Calculated properties

Q: What does DD-PBE0 give for interstitial H in amorphous In-Ga-Zn oxide (In:Ga:Zn = 2:1:1) (171-atom sample no. 8, Fermi level at the conduction band minimum, against ½H2) (remark: a learned potential made the glass; not checked against measurements)?
A: The lowest defect formation energy over all sites, charge state +1 is -1.10 eV and the minimum E_form over sites (q = -1, non-hydride structures omitted at q = -1) is 0.51 eV.

Q: What does LDA give for rutile TiO₂ codoped with 1 Al_Ti and 1 Ta_Ti per 8 f.u. (film orientation: (001), biaxial strain: -2%, space group: Cm, configuration: lowest in energy found, axes: ideal rutile with a ≤ b, conditions: single domain, 0 K, fixed strain) (remark: the same calculation in r2SCAN+rVV10 missed its lab check; the cell is polar, so this may be a frozen ferroelectric's response; undoped rutile TiO2 comes out much too soft)?
A: The average static dielectric constant is 109, the out-of-plane static dielectric constant is 84.7, the εs along a is 122, the static relative permittivity along the b axis is 122 and the static permittivity εc is 84.7.

Task: estimate the rev-vdW-DF2//r2SCAN+rVV10 result for the etch step *OH + *OH → *O + H2O(g) (H2O forming from OH and a neighbouring OH; once the site has reacted with 2 HF) on bare α-Al2O3(0001) (1.37 nm² cell) (remark: not checked against measurements; the initial surface may have a lower form).
Answer: E_act 1.40 eV and transition-state energy relative to the adsorbed products 0.04 eV

Q: What does PBE0-D3(BJ)/SMD//B3LYP-D4 with no outer waters give for the aqueous conversion of [Fe(NH3)2(OH)(H2O)2]⁺ (trigonal bipyramidal, quintet) to [Fe(NH3)2(OH)(H2O)]⁺ (tetrahedral, quintet) (reaction balanced with liquid water) (remark: not checked against measurements)?
A: The ΔG°(25 °C) is 1.2 kJ/mol.

Q: What does LDA give for the polar Pca2₁ phase of HfO₂ with 3.12 cat.% Gd and 3.12 cat.% Nb (fully relaxed at zero stress, one Hf₃₀GdNbO₆₄ special quasirandom structure, uniform switching path that exchanges the polar and spacer layers) (remark: the same calculation in r2SCAN+rVV10 missed its lab check; another path to the same state is lower; real films switch at far lower fields)?
A: The homogeneous-switching coercive field from the path's steepest slope, forward is 20.2 MV/cm and the ideal coercive field from the steepest point of the switching energy profile, backward is 20.6 MV/cm.

Q: What does r2SCAN+rVV10//rev-vdW-DF2 give for the surface dissociation step Al(CH₂CHCH₂)Cl₂* + * → Al(CH₂CHCH₂)Cl* + Cl* on Al/Rh-terminated RhAl(110) (remark: this method puts whole depositions too far uphill)?
A: The reaction energy at infinite separation of the adsorbed species is -0.08 eV.

Q: What does PBEsol give for O-deficient, Ga-doped monoclinic ZrO₂ (P21/c), 6.25% of cation sites holding Ga and 1.56% of O sites empty for charge neutrality (εxx = εyy = +2% referred to the polar phase's (001) plane, this phase's own lowest-energy orientation, one SQS realization, Zr₃₀Ga₂O₆₃) (remark: not checked against measurements)?
A: The shortest pseudocubic lattice parameter is 5.137 Å, the intermediate pseudo-cubic cell parameter is 5.142 Å and the longest pseudocubic lattice parameter is 5.352 Å.

Task: estimate the transition-state theory on rev-vdW-DF2//r2SCAN+rVV10 result for the reaction Hf(MeCp)2Me(OMe) → C14H19HfO* + H* (by C-H scission; Hf(MeCp)2Me(OMe) = methoxo(methyl)bis(methylcyclopentadienyl)hafnium) at a full inhibitor layer of acetylacetone (enol) (bound by Hacac → C5H7O2* + ½ H2; 2.5 per nm²) on clean (0001) facet of Ru (1.57 nm² slab cell, gas phase at 10 Pa) (remark: not checked against measurements; with estimated vibrations).
Answer: log k (base 10, k in s⁻¹) for the surface reaction from the adsorbed state at 250 °C -4.7